{"compound": "Cu2As2O7", "space_group": "C2/c, no. 15", "system": "Cl_O (site 1 of 4), 1 in 28", "method": "HSE06 hybrid DFT", "remark": "not the ground state; doubtful: the run may have ended in a false, metastable or unconverged electronic or spin state", "calculated E_LUMO − E_HOMO [eV]": 0.000, "largest local magnetic moment (spin contribution) [μ_B]": 0.723}